Simulation summary

Within DFT-r2SCAN, triclinic Ti₅ScN₄ (P1̄) is found to have a formation energy of -1.68 eV/atom.
Within DFT-r2SCAN, triclinic Ta₇RuLa₈O₃₁N (P1) is found to have a formation energy of -3.28 eV/atom.
Within DFT-HSE06, monoclinic TiGd₂O₅ (C2/c) is found to have a formation energy of -3.41 eV/atom.
triclinic YCaSi₂Te₆ (P1̄) was studied in r²SCAN+rVV10, where its formation energy equals -0.79 eV/atom.
monoclinic Al₇Zn₇CuGeP₈S₈ (Cm) was studied in DFT-HSE06, where its formation energy equals -0.79 eV/atom.
hexagonal MoTi₂CaN₄ (P6₃/mmc) was studied in DFT-r2SCAN, where its formation energy equals -1.33 eV/atom.
orthorhombic Pt₂Ni₄Ta₃ (Immm) was studied in DFT-r2SCAN, where its formation energy equals -0.49 eV/atom.
Within HSEsol, orthorhombic VZnMgBiO₆ (Ama2) is found to have a formation energy of -2.10 eV/atom.